Computed values

At the CHGNet 0.3.0 (machine-learned potential) level, Sn₃SeTe₂ (space group No. 164) (at p = 1 GPa) shows an average volume per atom of 30.2 Å3/atom.
According to GGA-PBE, SrCo₂As₂ (space group No. 139) has a bulk resistivity × MFP, directional mean of 14.03 10⁻¹⁶ Ω m², a ρ_0λ within the basal plane of 11.84 10⁻¹⁶ Ω m² and a ρ_0λ along c of 22.27 10⁻¹⁶ Ω m².